According to LDA, TaIr (space group P4/mmm) has an electronic DOS in a window of about ±0.2 eV centered on the Fermi energy of 0.734 states/eV per atom and a ⟨vF⟩ of 6.402 10⁵ m/s. According to PET-OMAD-S (machine-learned potential), Y4Si3Ge5 (space group C2) has an isotropic shear modulus μ (Hill approximation) of 24.36 GPa, a Young's modulus E in the Hill approximation of 66.25 GPa, a highest zone-center phonon frequency of the computed cell of 339.4 cm^-1, a ΔE_mix vs. I41/amd YSi2 and I41/amd YGe2 of 14.83 meV per atom, a ν (Hill average) of 0.360 and a longitudinal wave velocity of the polycrystalline aggregate of 4.502 km s⁻¹. At the r²SCAN-L level, Sc2Zr2FeRuCo2 (space group I4mm) shows an average volume per atom of 16 A^3/atom. At the r²SCAN+SOC level, Zr3Pt2PdZn3 (space group P-62m) shows an electronic DOS in a window of about ±0.2 eV centered on the Fermi energy of 0.577 states/eV per atom. At the GGA-PBEsol level, CaCu2O4 (space group Pmna) (remark: doubtful) shows a static dielectric constant of 11. At the PET-OMat-S (machine-learned potential) level, Sn2GeSi5 (space group P3m1) shows a c44 of 36.23 GPa, a ν (Hill average) of 0.237, a HV (empirical estimate) of 6.144 GPa, a longitudinal wave velocity of the polycrystalline aggregate of 5.551 km s⁻¹, a transverse wave speed cT in a polycrystalline solid of 3.260 km s⁻¹ and a Debye temperature ΘD from the average sound velocity of 370.8 K. According to GGA-PBEsol, Nb6C2ON3 (space group Cm) (biaxial ε∥ = +2.4%, (001) plane) has a lowest optical phonon frequency at Γ (imaginary shown as negative) of 175.8 cm^-1. At the GGA-PBEsol level, TaVGa2 (space group Amm2) shows an electronic DOS in a window of about ±0.2 eV centered on the Fermi energy of 0.366 states/eV per atom, a ⟨vF⟩ of 3.543 10⁵ m/s, an isotropic shear modulus μ (Hill approximation) of 52.15 GPa, a Young's modulus E in the Hill approximation of 141.7 GPa, a ν (Hill average) of 0.359 and a longitudinal wave velocity of the polycrystalline aggregate of 4.813 km s⁻¹. According to r²SCAN, PdSn2 (space group Pnnm) has an intrinsic resistivity at 300 K of 17 micro-ohm cm. According to r²SCAN+rVV10, Ta4GeSi (space group I422) has an enthalpy of formation of -0.5 eV per atom. At the r²SCAN level, Ba2LaAsO6 (space group C2/m) (remark: without LO-TO splitting) shows a top zone-centre optical mode of 737 cm^-1. According to GGA-PBEsol, Sn8PbGe (space group P4/m) has an enthalpy of formation of 0.0 eV per atom. According to r²SCAN, Ca2Bi2O7 (space group C2/m) (on the lattice of Ca2V2O7) (remark: doubtful) has an average high-frequency dielectric constant of 4.561 and a long-wavelength refractive index n∞ averaged over polarisation directions of 2.136. At the rVV10 level, TeAsCl (space group P63mc) shows an electron effective mass m* of 0.21 m0. According to PET-OMAD-S (machine-learned potential), Sc3HfTa2P6 (space group C2/m) has an average volume per atom of 17 A^3/atom. According to N12-SX, RbMgRhCl6 (space group P312) has a calculated VBM–CBM gap of 3.7 eV. According to GGA-PBEsol, B6Sb5P (space group P31m) (+4.5% shear strain between [11-20] and [0001]) (remark: doubtful) has an average high-frequency dielectric constant of 11.27 and a long-wavelength refractive index n∞ averaged over polarisation directions of 3.357. At the MACE-MPA-0 (machine-learned potential) level, AuNi2Zn (space group I-4m2) shows an average volume per atom of 13 A^3/atom. At the HSE06 level, Rb2CdF2Cl2 (space group I4/mmm) (at 4.5 GPa) shows a calculated VBM–CBM gap of 5.6 eV. According to MN12-SX, VPO5 (space group P4/nmm) has a calculated lowest direct bandgap of 3.663 eV. At the SevenNet-0 (machine-learned potential) level, Ba4MgAl (space group P4/mmm) shows an isotropic shear modulus μ (Hill approximation) of 4.65 GPa, a Young's modulus E in the Hill approximation of 12.61 GPa, a c11 of 23.23 GPa, a c12 of 7.96 GPa, a c13 of 10.81 GPa and a c33 of 28.74 GPa. According to LDA, Mo6GaSb (space group Pm-3) has an enthalpy of formation of -0.1 eV per atom. At the r²SCAN level, YTlGeBr6 (space group P312) shows an electron effective mass m* of 1.01 m0. According to rVV10, AuSbO4 (space group C2/c) has an isotropic shear modulus μ (Hill approximation) of 19.44 GPa, a Young's modulus E in the Hill approximation of 49.53 GPa, a ν (Hill average) of 0.274, a longitudinal wave velocity of the polycrystalline aggregate of 3.168 km s⁻¹ and a transverse wave speed cT in a polycrystalline solid of 1.767 km s⁻¹. According to GGA-PBEsol, Cd3Hg2S5 (space group R3m) (remark: doubtful: two programs disagree under PBEsol) has a c-axis κ_lat at 300 K of 1.327 W/(m·K). According to OFR2, IrIn6 (space group P4/mmm) (biaxial ε∥ = -1.5%, (110) plane) has an electronic DOS in a window of about ±0.2 eV centered on the Fermi energy of 0.465 states/eV per atom. According to PET-OMAD-S (machine-learned potential), In2Al2AsP3 (space group P3m1) has an average volume per atom of 23 A^3/atom. According to r²SCAN, CdPbSSe (space group P3m1) (same cell size and shape as CdHgSSe) has a lowest optical phonon frequency at Γ (imaginary shown as negative) of -41.90 cm^-1. According to GW (G0W0 from HSE06), Cu2CdSiSeTe3 (space group Cm) (uniaxial ε_[100] = -3%, ε⊥ = 0) has a calculated VBM–CBM gap of 1.3 eV. According to OFR2, AuInSb (space group P3m1) (remark: doubtful: it relaxed to a cell whose proportions differ from the given one's by over 8%) has a calculated VBM–CBM gap of 0.0 eV. According to AM05, TaMoCo2 (space group Cmmm) has an electronic DOS in a window of about ±0.2 eV centered on the Fermi energy of 0.937 states/eV per atom and a ⟨vF⟩ of 3.932 10⁵ m/s. According to GGA-PBEsol, CoNiCuSn2 (space group P3m1) (biaxial ε∥ = -1%, (11-20) plane) has a lowest optical phonon frequency at Γ (imaginary shown as negative) of 106.8 cm^-1.